Calculated properties

Crystal  Space group  System  Theory  Remark  Result
Si2N2O  Cmc21  F on O's site next to a vacancy of Si, charge -1, spin 1, about C1 symmetry, nucleus: Si with 1 O at 1.62 Å and 3 N at 1.69 to 1.74 Å, 3.41 Å from the atom with the most spin  DFT-HSE06  -  net spin on the atom (in its Voronoi cell) 0.004 electrons; net s spin on the atom (in its PAW sphere) -0.004 electrons; net p spin on the atom (in its PAW sphere) -0.006 electrons; net d spin on the atom (in its PAW sphere) 0.008 electrons
m-hafnium oxide  -  N–F defect pair (N_O–F_i), charge -1, spin 1/2, on the O site with 3 Hf at a mean 2.08 Å, about C1 symmetry, nucleus: F with 1 N at 2.15 Å, 3 Hf at 2.20 to 2.57 Å and 3 O at 2.34 to 2.46 Å, part of the defect, 2.15 Å from the atom with the most spin  DFT-HSE06  this charge is never the stable one  net spin on the atom (in its Voronoi cell) 0.083 electrons; net s spin on the atom (in its PAW sphere) 0.006 electrons; net p spin on the atom (in its PAW sphere) 0.067 electrons
c-silicon  -  Ge–Zn defect pair (Ge_Si–Zn_Si), charge 0, spin 1, about Cs symmetry, nucleus: Si with 3 Si at 2.35 to 2.36 Å and 1 Ge at 2.40 Å, 2.4 Å from the atom with the most spin, mean of 2 alike  PBEsol on HSE06 geometries  the ground state is unsure  net spin on the atom (in its Voronoi cell) 0.041 electrons
germanium-I  -  vacancy–vacancy defect pair (V_Ge–V_Ge), at the measured lattice, charge -2, spin 1, about C2h symmetry, nucleus: Ge with 4 Ge at 2.45 to 2.46 Å, 6.19 Å from the atom with the most spin, mean of 4 alike  PBEsol on HSE06 geometries  the ground state is unsure; probably depends on the cell's size  net spin on the atom (in its Voronoi cell) 0.010 electrons
zircon-type hafnium silicate  -  Si vacancy, charge -3, spin 1/2, about Cs symmetry, nucleus: Hf with 8 O at 2.05 to 2.26 Å, 2.05 Å from the atom with the most spin  DFT-HSE06  this charge is never the stable one  net spin on the atom (in its Voronoi cell) -0.004 electrons; net p spin on the atom (in its PAW sphere) 0.001 electrons; net d spin on the atom (in its PAW sphere) -0.005 electrons
zinc blende Si0.5Ge0.5  F-43m, No. 216  B–vacancy defect pair (B_Ge–V_Si), an ordered alloy, charge 0, spin 1/2, about Cs symmetry, nucleus: Si with 4 Ge at 2.40 to 2.41 Å, 6.06 Å from the atom with the most spin  PBEsol on HSE06 geometries  -  net spin on the atom (in its Voronoi cell) 0.014 electrons
c-indium oxide  -  Zn incorporated on the In sublattice, charge +1, spin 1, on the In site with 6 O at a mean 2.19 Å, about C2 symmetry, nucleus: In with 6 O at 2.13 to 2.29 Å, 4.79 Å from the atom with the most spin, mean of 2 alike  r²SCAN on HSE06 geometries  a lower, rearranged state exists  net spin on the atom (in its Voronoi cell) 0.000 electrons
low quartz (silica)  -  C–O defect pair (C_Si–O_i), charge +1, spin 1/2, about C1 symmetry, nucleus: Si with 4 O at 1.59 to 1.71 Å, 2.44 Å from the atom with the most spin  DFT-HSE06  -  net spin on the atom (in its Voronoi cell) 0.004 electrons; net s spin on the atom (in its PAW sphere) -0.001 electrons; net p spin on the atom (in its PAW sphere) -0.001 electrons; net d spin on the atom (in its PAW sphere) 0.002 electrons
rutile tin dioxide  -  vacancy–vacancy defect pair (V_O–V_Sn), charge -1, spin 1/2, about C1 symmetry, nucleus: Sn with 6 O at 2.02 to 2.08 Å, 3.93 Å from the atom with the most spin  r²SCAN on HSE06 geometries  -  net spin on the atom (in its Voronoi cell) 0.000 electrons
monoclinic ZrO2  P21/c  interstitial Zr, charge +3, spin 1/2, about C1 symmetry, nucleus: Zr with 7 O at 2.03 to 2.38 Å and 1 Zr at 2.57 Å, part of the defect and with the most spin  r²SCAN on HSE06 geometries  -  net spin on the atom (in its Voronoi cell) 0.358 electrons
InGaZnO4  P2/m  Sn on In's site next to Zn on Ga's site, Ga and Zn ordered in rows, charge +1, spin 1/2, on the In site with 6 O at a mean 2.19 Å, about Cs symmetry, nucleus: Sn with 6 O at 2.07 to 2.11 Å, part of the defect, 5.81 Å from the atom with the most spin  PBEsol on HSE06 geometries  not a gapped ground state in this method  net spin on the atom (in its Voronoi cell) 0.000 electrons
anatase titanium dioxide  -  Fe incorporated on the Ti sublattice, charge -1, spin 5/2, about D2d symmetry, nucleus: Ti with 6 O at 1.90 to 2.00 Å, 3.03 Å from the atom with the most spin, mean of 4 alike  DD-PBE0 on HSE06 geometries  -  net spin on the atom (in its Voronoi cell) 0.006 electrons
β-silicon nitride  P63/m, No. 176  Ti–vacancy defect pair (Ti_Si–V_N), charge -2, spin 1/2, on the N site with 3 Si at a mean 1.74 Å, about Cs symmetry, nucleus: Ti with 3 N at 2.00 to 2.02 Å, part of the defect and with the most spin  PBEsol on HSE06 geometries  -  net spin on the atom (in its Voronoi cell) 0.724 electrons
4H-silicon carbide  P63mc, No. 186  N–vacancy defect pair (N_C–V_Si), 4H polytype, charge 0, spin 3/2, on the hexagonal site of C and the quasi-cubic site of Si, about Cs symmetry, nucleus: Si with 4 C at 1.84 to 1.89 Å, 1.84 Å from the atom with the most spin, mean of 2 alike  DD-PBE0 on HSE06 geometries  a state with opposed spins is lower; not HSE06's ground state  net spin on the atom (in its Voronoi cell) 0.010 electrons
cubic yttrium oxide  Ia-3, No. 206  vacancy–vacancy defect pair (V_O–V_O), charge +1, spin 1/2, about C2 symmetry, nucleus: Y with 4 O at 2.23 to 2.24 Å, with the most spin  DFT-HSE06  -  net spin on the atom (in its Voronoi cell) 0.180 electrons; net s spin on the atom (in its PAW sphere) -0.003 electrons; net p spin on the atom (in its PAW sphere) 0.038 electrons; net d spin on the atom (in its PAW sphere) 0.062 electrons; net f spin on the atom (in its PAW sphere) 0.002 electrons
α-Al2O3  R-3c  C on Al's site next to interstitial O, charge +2, spin 1/2, about C1 symmetry, nucleus: Al with 6 O at 1.82 to 2.00 Å, 1.92 Å from the atom with the most spin  DD-PBE0 on HSE06 geometries  -  net spin on the atom (in its Voronoi cell) -0.006 electrons
diamond (carbon)  -  substitutional F, charge -2, spin 1/2, about Cs symmetry, nucleus: F with 1 C at 1.31 Å, part of the defect, 1.97 Å from the atom with the most spin  r²SCAN on HSE06 geometries  -  net spin on the atom (in its Voronoi cell) 0.066 electrons
alpha-gallium nitride  -  Al–vacancy defect pair (Al_Ga–V_Ga), charge 0, spin 3/2, about Cs symmetry, nucleus: Ga with 4 N at 1.91 to 1.96 Å, 3.83 Å from the atom with the most spin, mean of 2 alike  DFT-HSE06  -  net spin on the atom (in its Voronoi cell) -0.005 electrons; net s spin on the atom (in its PAW sphere) -0.005 electrons; net p spin on the atom (in its PAW sphere) -0.008 electrons; net d spin on the atom (in its PAW sphere) 0.008 electrons
zinc blende gallium phosphide  -  vacancy–vacancy defect pair (V_Ga–V_P), charge +2, spin 1, about Cs symmetry, nucleus: P with 3 Ga at 2.35 to 2.36 Å, with the most spin  DFT-HSE06  -  net spin on the atom (in its Voronoi cell) 0.558 electrons; net s spin on the atom (in its PAW sphere) 0.027 electrons; net p spin on the atom (in its PAW sphere) 0.293 electrons; net d spin on the atom (in its PAW sphere) -0.001 electrons